DFT results

DFT (PBEsol) gives MgCoO2 (Pmc21) (remark: not the ground state) a volume per atom of 11.6 A^3/atom.

r2SCAN meta-GGA gives LaYAl₂O₆ (No. 123) (P = 1.5 GPa) a volume per atom of 10.3 A^3/atom.